Simulation summary

At the r²SCAN level, PdZrF$_6$ in R$\bar{3}$ shows a Pugh ratio (K/G) of 0.73, a longitudinal elastic wave velocity (v$_l$) of 2.81 km s⁻¹, a transverse elastic wave velocity v$_t$ of 1.96 km s⁻¹, a Debye-averaged speed of sound of 2.13 km s⁻¹, a Debye characteristic temperature of 254 K and a minimum lattice contribution to the thermal conductivity of 0.60 W/mK.
At the r²SCAN level, NiGe$_4$ in I4/mmm shows an ω$_p$ of 7.39 eV, a square root of the mean-square Fermi velocity of 9.77 ×10⁵ m/s, a ρ·λ of 9.21 ×10⁻¹⁶ Ω m², a lowest Drude plasma frequency of 6.82 eV, a plasma frequency along the direction where it is highest of 7.66 eV and a ρ$_{0λ}$ along the best axis of 8.82 ×10⁻¹⁶ Ω m².
At the r²SCAN level, PdAg$_2$Au in F$\bar{4}$3m shows a CIELAB lightness of 79, an a* coordinate in CIELAB color space of 3, a color parameter b* of 1 and a chroma in the CIE L*a*b* colour space of 4.
At the r²SCAN level, LaY$_3$Ag$_4$ in P4/mmm shows an unscreened Drude ħω_p of 4.64 eV, a smallest principal Drude plasma energy ħω_p of 4.01 eV, a lowest plasmon excitation energy of 11.27 eV, a plasmonic figure of merit −ε′/ε″ at 633 nm of 0.60, an absorptance averaged over the solar spectrum in the opaque limit of 39 % and a visible light transmittance of a 10 nm film of 49 %.